{"formula": "MgTi2Mo", "sg": "P4/mmm", "xc": "r²SCAN", "reflectivity at 450 nm [%]": 50, "reflectivity at 550 nm [%]": 55, "reflectivity at 633 nm [%]": 54, "reflectivity at 650 nm [%]": 54}
{"formula": "NbAs", "sg": "Pnma", "xc": "r²SCAN", "reflectivity at 450 nm [%]": 46, "reflectivity at 550 nm [%]": 48, "reflectivity at 633 nm [%]": 49, "reflectivity at 650 nm [%]": 50}
{"formula": "Sc2Pt4AlSn", "sg": "Amm2", "xc": "r²SCAN", "reflectivity at 450 nm [%]": 45, "reflectivity at 550 nm [%]": 49, "reflectivity at 633 nm [%]": 53, "reflectivity at 650 nm [%]": 53}
{"formula": "HfZr2Ni4Si4", "sg": "Immm", "xc": "r²SCAN", "reflectivity at 450 nm [%]": 47, "reflectivity at 550 nm [%]": 48, "reflectivity at 633 nm [%]": 51, "reflectivity at 650 nm [%]": 52}
{"formula": "ScMn3Si2", "sg": "P6/mmm", "xc": "r²SCAN", "reflectivity at 450 nm [%]": 49, "reflectivity at 550 nm [%]": 53, "reflectivity at 633 nm [%]": 52, "reflectivity at 650 nm [%]": 51}
{"formula": "Sc3Ni2PdSn3", "sg": "P-62m", "xc": "r²SCAN", "reflectivity at 450 nm [%]": 50, "reflectivity at 550 nm [%]": 52, "reflectivity at 633 nm [%]": 52, "reflectivity at 650 nm [%]": 52}
{"formula": "Zr3SiN", "sg": "Cmcm", "xc": "r²SCAN", "reflectivity at 450 nm [%]": 47, "reflectivity at 550 nm [%]": 46, "reflectivity at 633 nm [%]": 48, "reflectivity at 650 nm [%]": 48}
{"formula": "La2Y4Sb3N2", "sg": "I4/mmm", "xc": "r2SCAN+rVV10", "reflectivity at 450 nm [%]": 31, "reflectivity at 550 nm [%]": 29, "reflectivity at 633 nm [%]": 29, "reflectivity at 650 nm [%]": 28}